First-principles data

hexagonal AgIn3 (P-6m2); PET-OMat-S (machine-learned potential); energy of formation: 0.02 eV/atom
orthorhombic Ca3Al2Si2 (Immm); MACE-MPA-0 (machine-learned potential); energy of formation: -0.44 eV/atom
B1 ZnSe; PET-OMAD-S (machine-learned potential); energy of formation: -0.42 eV/atom; vs observed: ZnSe (F-43m): formation enthalpy = -163 kJ/mol, or -0.845 eV/atom (298 K)
hexagonal Nb2CSi (P-6m2); PBEsol; energy of formation: -0.38 eV/atom
cubic SnAu5 (F-43m); PBE+D3(BJ) (remark: doubtful: it includes the strain energy of another functional's geometry); energy of formation: 0.08 eV/atom; vs observed: SnAu5 (ζ′, hcp, R32): formation enthalpy = -34.8 kJ/mol
orthorhombic W2IrCu (Pmm2); r²SCAN; energy of formation: 0.02 eV/atom
cubic ScPb3Se4 (Pm-3m); PBEsol; energy of formation: -0.68 eV/atom
tetragonal Cu2TlS2 (I4/mmm); PBEsol; energy of formation: -0.29 eV/atom